Simulation summary

compound, space group, system, theory, remark, result
BiAs7Te12, Pm, -, r²SCAN+D3(BJ), doubtful: the gap is so narrow that the bands may be inverted, conduction-band effective mass 0.14 mₑ
RuLa5Se4, I4/m, -, PBEsol, -, atomic volume 27.2 Å³ per atom
Sn3Si3C4Ge2, P3m1, under an applied pressure of 2 GPa, r²SCAN+rVV10, -, electronic DOS in a window of about ±0.4 eV centered on the Fermi energy 0.123 states/eV per atom
Sn4Si7C, Pm, under biaxial strain of -2% in the (010) plane, r2SCAN, -, a 6.831 Å; unit cell dimension b 4.037 Å; unit-cell parameter c 9.507 Å; density 4.330 g/cm3; mean nearest-neighbour (NN) spacing 2.298 Å; min. C–1NN distance 1.891 Å
87R-SiC, R3m, +0.8% biaxial strain in the (0001) plane, PET-OMAD-S+D3(BJ) (machine-learned potential), -, total energy per atom referenced to zero strain 2.376 meV per atom; mean in-plane stress (negative in compression) 4.584 GPa
CuPt5, P-62m, -, r2SCAN, -, atomic volume 14.9 Å³ per atom
FeY2O4, I4/mmm, under an applied pressure of 6 GPa, r2SCAN, -, a 3.664 Å; unit-cell parameter c 12.07 Å; density 6.097 g/cm3; mean nearest-neighbour (NN) spacing 2.010 Å; min. O–1NN distance 1.832 Å; distance from O to its farthest first-shell neighbor 2.215 Å
PdCr3, Pm-3n, -, MS-PBEl, -, ΔHf 0.36 eV atom⁻¹
PdZn6Co, P4/mmm, under an applied pressure of 10 GPa, PBEsol, -, atomic volume 12.2 Å³ per atom
Bi2AuK2Cs3, R-3m, -, PBEsol, -, calculated band gap Eg 0.56 eV
AgYSeTe, R-3m, -, PBEsol, -, ΔHf -1.05 eV atom⁻¹
SO2, Aea2, at 1 GPa, rev-vdW-DF2, -, calculated band gap Eg 2.32 eV
Sn2NiU, P4/nmm, -, PBEsol, not the ground state, transverse elastic wave velocity in the polycrystal 2.007 km/s; Debye temperature ΘD from the average sound velocity 243.9 K
SnGeSTe, Pm, "uniaxial strain ∥ [010]: +3%, transverse dimensions constant", PBEsol, -, calculated band gap Eg 0.57 eV
Sr2Ag2SeTeF2, Cmm2, -, r2SCAN, -, conduction-band effective mass 0.28 mₑ
ScRuZn5, P4/mmm, +1.2% biaxial strain in the (001) plane, MS-PBEl, -, electronic DOS in a window of about ±0.2 eV centered on the Fermi energy 0.595 states/eV per atom
Au2VTa3, P1, -, LDA, -, electronic DOS in a window of about ±0.2 eV centered on the Fermi energy 0.725 states/eV per atom
cubic Mn3Ga, Fm-3m, +2% biaxial strain in the (111) plane, PBEsol, -, atomic volume 12.0 Å³ per atom
Cu5Rh, P-3m1, -, r2SCAN, -, atomic volume 12.0 Å³ per atom
SrGeF6, R-3m, -, PBEsol, -, conduction-band effective mass 0.58 mₑ
NiMn3Si4, R3, -, r2SCAN, -, electronic DOS in a window of about ±0.2 eV centered on the Fermi energy 0.500 states/eV per atom; spin polarisation of the electronic states near the Fermi level -72.85 %; maximum site-projected spin moment 1.783 Bohr magnetons
Zn3S2Se, P6_3mc, under an applied pressure of 2 GPa, HSE06, -, calculated band gap Eg 2.96 eV
SnHgPb2Te4, R3m, -, PET-OMAD-S (machine-learned potential), -, isotropic shear modulus μ (Hill approximation) 4.62 GPa; Young's modulus (Voigt–Reuss–Hill average) 13.36 GPa; C11 51.65 GPa; C12 39.59 GPa; C13 35.40 GPa; C33 55.09 GPa
Hg3Cd2S3Se2, R-3m, -, r2SCAN, -, calculated band gap Eg 0.00 eV